Simulation summary

[rev-vdW-DF2//r²SCAN+rVV10] α-cristobalite SiO2(101) with 4.9 single silanols per nm², etch step (*O)3Si(OH) + HF(g) → (*O)2SiF(OH) + *OH (HF breaking the Si-O back bond), 1.63 nm² cell (remark: r2SCAN+rVV10 missed its lab check on barriers; a higher saddle may lie on the way): activation barrier (from the adsorbed state) = 1.33 eV, transition-state energy (relative to the separated reactants) = 0.68 eV, reverse barrier = 0.43 eV
[HSE06-D3(BJ)//r²SCAN+rVV10] Cl-covered Si(110), reaction PH3(g) + Cl* → PH2* + HCl(g) (exchange with a surface group; the two bonds swap partners) at a surface Si atom, lateral cell area of 1.25 nm² (remark: not checked against measurements; includes the strain of a crowded layer): activation barrier (from the adsorbed state) = 3.22 eV, transition-state energy (relative to the separated reactants) = 3.03 eV, reverse barrier (from the adsorbed products) = 2.82 eV, overall barrier (largest rise from any state to a later one, desorption included) = 3.22 eV